Computed values

Within r2SCAN+rVV10, lithium aluminium chloride (LiAlCl4) [P21/c, #14] is found to have a density of 2.09 g/cm³ and a cohesive energy of 3.73 eV/atom.
Rh8 Y1 [I4/mmm, #139] was studied in DFT (PBE), where its volume equals 15.3 Å³ per atom.